Calculated properties

WMo₂Se₄Te₂, isolated sheet / PBEsol (remark: doubtful) / conduction band minimum below the vacuum level: 4.0 eV
Sc2BiSbTe6 [P1], Br substituting for Te (site 4 of 6), 1 in 18 / r2SCAN+D3(BJ) / lattice parameter a: 4.196 Å / cell length b: 4.204 Å / unit-cell edge length c: 21.05 Å / average distance from the impurity site to the 3 nearest atoms: 2.813 Å / relative variation of the volume per atom: -0.681 %
CoCu7 [P2/m], Ni substituting for Cu (site 4 of 5), 1 in 28 / vdW-DF-cx / density of states within about 0.4 eV of the Fermi energy: 0.601 states/eV per atom / spin polarisation in the vicinity of the Fermi level: -42.40 % / net spin magnetisation per cell: 5.499 Bohr magnetons / highest spin moment of any atom: 1.335 Bohr magnetons
YPd₂Zn₄(100) surface [P4₂/mnm], 3.7 Å thick film / HISS (remark: doubtful) / density of states within about 0.2 eV of the Fermi energy: 0.476 states/eV per atom
TiGa₂(001) surface [I4₁/amd], 12.1 Å thick film / vdW-DF-cx / calculated E_gap: 0.0 eV
YScTi₂O₇ [C2], N substitutional on O (NO) (site 3 of 4), doped with 7.14% nitrogen / r2SCAN / lattice parameter a: 6.584 Å / cell length b: 9.162 Å / unit-cell edge length c: 5.229 Å / average distance from the impurity site to the 2 nearest atoms: 1.902 Å / relative variation of the volume per atom: 1.129 %
ordered Zr₂AuZn₀.₅Hg₀.₅ [Cmmm] / r2SCAN / average volume per atom: 20 Å3/atom
ZrRuSi [Cc], neutral antisite Ru on the Si sublattice (RuSi) (next to 6 Ru and 3 Zr), 36-atom supercell / rMS-RPBEl (remark: doubtful: the average over energy may be far from the value at the Fermi level itself, and can even change the other way) / density of states within about 0.4 eV of the Fermi energy: 0.423 states/eV per atom
Hf₂Zr₂O [P4/mmm], neutral Hf vacancy (VHf) (12-fold site), 40-atom supercell / r2SCAN / average outward breathing displacement of the defect's nearest neighbours: 0.042 Å / greatest distance moved by any host atom: 0.109 Å
Y₂Au₃AgGa₄ [P4̄m2], neutral antisite Au on the Ga sublattice (AuGa) (site 3 of 3), 30-atom cell, μi = μi(pure element) / PBEsol / formation enthalpy: 0.8 eV
Mg₃Al₂Se₆ [R3], neutral Al self-interstitial (Alᵢ), 33-atom cell, μi = μi(pure element) / PET-OMat-S (machine-learned potential) / formation enthalpy: 1.7 eV
MgV₅Ru₆ [Immm] / r2SCAN+rVV10 (remark: doubtful: it includes the strain energy of another functional's geometry) / enthalpy of formation: -0.3 eV atom⁻¹
SrCaHgP₂(010) surface [Cmc2₁], 8.3 Å thick film / vdW-DF-C09 (remark: doubtful: it includes the strain energy of another functional's geometry) / surface energy σ: 1.0 J/m^2
Mg₂ScSn₃(010) surface [Cmmm], 21.4 Å thick film / BEEF-vdW / surface energy σ: 0.5 J/m^2
W₃Ru [Pm3̄n] / r2SCAN / density of states within about 0.4 eV of the Fermi energy: 0.910 states/eV per atom
Zr₂N₂O(100) surface [I4/mmm], 12.0 Å thick film / HLE16 / conduction band minimum below the vacuum level: 3.9 eV
TiTaAlN [P6̄m2], neutral antisite Ti on the Ta sublattice (TiTa), 32-atom supercell / HSE06 / density of states within about 0.4 eV of the Fermi energy: 0.325 states/eV per atom
GaAl₅P₃As₃ [Pm], neutral Al vacancy (VAl) (site 2 of 5), 24-atom cell, μi = μi(pure element) / HSE06 (remark: doubtful: it includes the strain energy of another functional's geometry) / formation enthalpy: 4.9 eV
ordered Mg₀.₂₅Cd₀.₂₅Zn₀.₅Te [Pm], As substitutional on Te (AsTe) (next to 1 Cd, 2 Mg and 1 Zn), doped with 12.5% arsenic / optPBE-vdW (remark: doubtful) / net spin magnetisation per cell: 0.151 Bohr magnetons / highest spin moment of any atom: 0.026 Bohr magnetons
Zr₂TiAl₃(101̄0) surface [P6₃/mmc], 4.7 Å thick film / HSE06 (remark: doubtful: it includes the strain energy of another functional's geometry) / surface energy σ: 1.7 J/m^2
MgRuIrGe [F4̄3m] / r2SCAN / density of states within about 0.2 eV of the Fermi energy: 0.322 states/eV per atom / mean Fermi velocity ⟨vF⟩: 7.558 10⁵ m/s
La₆RhSn₂ [P31m], neutral Rh self-interstitial (Rhᵢ), 27-atom supercell / PBEsol / density of states within about 0.4 eV of the Fermi energy: 1.064 states/eV per atom
Sc₆Zr₂Ag(101̄0) surface [P6̄2m], 21.8 Å thick film / r2SCAN / WF: 3.6 eV
ordered GeS₀.₁₂₅Se₀.₇₅Te₀.₁₂₅ [P1], neutral Ge vacancy (VGe) (site 4 of 8), 32-atom cell, μi = μi(pure element) / optB88-vdW (remark: doubtful: it includes the strain energy of another functional's geometry) / formation enthalpy: 0.4 eV